Computed values

compound	symmetry	functional	remark	formation energy referenced to the C2/m phases of Mn2CoO6 and Mn2CoS6 [meV atom⁻¹]
monoclinic CoMn2S2O4	Cm, no. 8	HSE06	doubtful: it includes the strain energy of another functional's geometry	56.60